First-principles data

| Formula | Case | Method | Remark | Result |
|---|---|---|---|---|
| amorphous HfO2 with 6.7×10¹⁴ OH/cm² | reaction Hf(NMe2)4 → HfC8H24N4(H)* (in which the surface's O-H bond parts, with what it took from the surface in brackets; Hf(NMe2)4 = tetrakis(dimethylamido)hafnium) at a full inhibitor layer of (3-aminopropyl)triethoxysilane (bound by APTES + H* → SiC7H18NO2* + C2H6O; 1.7 per nm²), less one molecule per cell,, slab cell with a surface area of 1.19 nm² | ωB97M-V//r2SCAN+rVV10 | not checked against measurements; from a constrained structure, not a true saddle; one patch of a glass that a learned potential made; the reference layer relaxed to a lower form | transition-state energy (relative to the separated reactants) -1.19 eV; activation barrier (from the adsorbed state) 0.39 eV |
| clean Cu(111) | reaction Ru(tmm)(CO)3 → Ru(tmm)(CO)2* + CO* (Ru(tmm)(CO)3 = tricarbonyl(trimethylenemethane)ruthenium) at a full inhibitor layer of 1,2,4-triazole (bound by triazole → C2H2N3* + ½ H2; 5.4 per nm²), less one molecule per cell,, slab cell with a surface area of 1.48 nm² | optB88-vdW//r2SCAN+rVV10 | not checked against measurements; a spectator ligand has slipped on or left its metal; the inhibitors move aside, over an unknown barrier | reaction energy (from the separated reactants to the adsorbed products) 0.77 eV |
| clean W(110) | reaction WF6 → WF5* + F*, 10 Pa gas pressure, 1.13 nm² cell | transition-state theory on r2SCAN+rVV10 | this method missed its lab check on sticking probabilities; a lower, reacted state exists | Arrhenius activation energy of the reaction from the adsorbed state (250 °C) 0.09 eV; log10 of the prefactor of the reaction from the adsorbed state in s⁻¹ (250 °C) 12.3; log10 of the rate constant of the reaction from the adsorbed state in s⁻¹ (250 °C) 11.4; log10 of the reverse rate constant in s⁻¹ (250 °C) -3.3; log10 of the reaction probability per collision (250 °C) 0.0 |
| amorphous SiO2 with 4.1×10¹⁴ OH/cm² | bis(1-dimethylamino-2-propoxo)nickel adsorbed, 10 Pa gas pressure, 1.45 nm² cell | transition-state theory on r2SCAN+rVV10 | not checked against measurements; one patch of a glass that a learned potential made; the slab has a lower form | log10 of the equilibrium fractional coverage by the intact molecule, ignoring reactions (250 °C) 0.0 |
| bare Ru(0001) | reaction C2H3O2* → C2H3O* + O* at a full inhibitor layer of acetic acid (bound by AcOH → C2H3O2* + ½ H2; 7.6 per nm²), 1.57 nm² cell | transition-state theory on r2SCAN+rVV10 | this method missed its lab check on layers' densities and losses; faster ways of decomposing weren't searched; other bonds change too; the product can fall back, so it assumes a further step that takes 1 s; the products may lie far above their lowest places; with estimated vibrations | log10 of the net rate per site in s⁻¹, ignoring competing reactions (150 °C) -23.6; log10 of the net rate per site in s⁻¹, ignoring competing reactions (250 °C) -19.1; log10 of the net rate per site in s⁻¹, ignoring competing reactions (350 °C) -16.1; log10 of the net rate per site in s⁻¹, ignoring competing reactions (450 °C) -13.9 |
| clean TiN (100) facet | reaction Mo(cht)(CO)3 → C10H7MoO3* + H* (by C-H scission, on the surface's metal atoms; Mo(cht)(CO)3 = tricarbonyl(cycloheptatriene)molybdenum) at a full inhibitor layer of acetylacetone (enol) (bound by Hacac → C5H7O2* + ½ H2; 3.4 per nm²), less one molecule per cell,, 10 Pa gas pressure, 1.78 nm² cell | transition-state theory on optB88-vdW//r2SCAN+rVV10 | not checked against measurements; a product has no bond to the surface, and might desorb; an unconfirmed saddle; assumes that the H is carried off; with estimated vibrations | log10 of the net rate per site in s⁻¹, ignoring competing reactions (150 °C) -20.6; log10 of the net rate per site in s⁻¹, ignoring competing reactions (250 °C) -17.3; log10 of the net rate per site in s⁻¹, ignoring competing reactions (350 °C) -15.0 |